According to HSE06, zinc blende CoO has a calculated band-gap energy of 2.38 eV. According to r2SCAN+rVV10, WTlF7 in R3 has a calculated band-gap energy of 3.52 eV. According to HSE06, Sn3TiCa4O12 in R3 has a calculated band-gap energy of 4.88 eV. At the HSE06 level, TlPrHgTe3 in Cmcm (remark: 4f levels left out) shows a calculated band-gap energy of 1.62 eV. According to r2SCAN, Fe2GeN3 in Cmc2_1 has a calculated band-gap energy of 0.00 eV. At the r2SCAN+U level, TiMgSiO5 in C2/c shows a calculated band-gap energy of 3.27 eV. According to DD-r2SCANH with spin-orbit coupling, Na4K2Te3 in I4/mmm has a calculated band-gap energy of 3.53 eV. At the r2SCAN level, AlSc2Si2 in C2/c shows a calculated band-gap energy of 0.00 eV. At the HSE06 level, TaCl4 in C2/m shows a calculated band-gap energy of 2.18 eV. At the HSE06 level, GaZn2PN4 in I-4 shows a calculated band-gap energy of 3.94 eV. At the HSEsol level, β-CdAg2I4 in I-42m shows a calculated band-gap energy of 2.82 eV. At the HSEsol level, HfNBr in Pmmn shows a calculated band-gap energy of 3.16 eV.